Calculated properties

PBEsol run on AlGaPAs in P3m1, +1% biaxial (0001) strain at constant perpendicular cell length finished: lowest zone-center optical phonon frequency (negative if imaginary) = 54.50 cm-1
PET-OMAD-S (machine-learned potential) run on GaBPSb in Pmm2 (remark: doubtful: it relaxed to a cell whose proportions differ from the given one's by over 8%) finished: lowest zone-center optical phonon frequency (negative if imaginary) = 103.5 cm-1
SevenNet-0 (machine-learned potential) run on WZrN in P3m1 finished: lowest zone-center optical phonon frequency (negative if imaginary) = 99.37 cm-1
MACE-MPA-0+D3(BJ) (machine-learned potential) run on Sn2PbBaO6 in Cm finished: lowest zone-center optical phonon frequency (negative if imaginary) = -39.63 cm-1
vdW-DF2 run on half-Heusler CoNbSb finished: lowest zone-center optical phonon frequency (negative if imaginary) = 160.2 cm-1
PBEsol run on AlGaLu2O6 in R3 finished: lowest zone-center optical phonon frequency (negative if imaginary) = 129.5 cm-1
LDA run on NbTaP2 in Imm2, ε_biax = +0.5% in the (010) plane finished: lowest zone-center optical phonon frequency (negative if imaginary) = 162.6 cm-1
PBE run on Ti2ZrHfO8 in I-4 finished: lowest zone-center optical phonon frequency (negative if imaginary) = 128.8 cm-1, ε∞ (isotropic average) = 5.891
PBE+D3(BJ) run on Cd2AsI in P3m1 finished: lowest zone-center optical phonon frequency (negative if imaginary) = 26.89 cm-1
PET-OMat-S (machine-learned potential) run on AlNaSi in P4/nmm, ε_biax = -0.5% in the (110) plane finished: lowest zone-center optical phonon frequency (negative if imaginary) = 114.7 cm-1
SevenNet-0 (machine-learned potential) run on alpha-GaN, ε_biax = +2.4% in the (0001) plane finished: lowest zone-center optical phonon frequency (negative if imaginary) = 137.3 cm-1
PET-OMat-S (machine-learned potential) run on MoKO4 in I41/a finished: lowest zone-center optical phonon frequency (negative if imaginary) = -132.2 cm-1